We ran r2SCAN-D4/SMD//B3LYP-D4 on hydrolytic cleavage of the silicon–carbon bond in Si(CH$_2$SiH$_3$)$_2$F-CH$_2$SiH$_3$ (a molecular model for SiC or SiCO) by H$_3$O⁺ in aqueous acid (1 M etchant, +3 explicit H2O, direct reaction, no adduct formed) (remark: this method missed its lab check; the change with temperature is unreliable; probably too high, as the hydronium must stay beside the bond) and found that its lg(k/s⁻¹) per bond from Eyring theory at 80 °C and c(etchant) = 1 mol/L is -12.5 and its lg(k/s⁻¹) per bond from Eyring theory at 160 °C and c(etchant) = 1 mol/L is -9.4.